Q: What does r2SCAN give for MgHfPtZn [F-43m] (+1.5% biaxial strain in the (001) plane)?
A: The calculated band gap is 0.00 eV.

As measured, TiNi (phase not stated) has a formation enthalpy of -67.8 kJ/mol (298 K).
Task: estimate the r2SCAN result for B19 TiNi [Pmma].
Answer: formation energy -0.38 eV/atom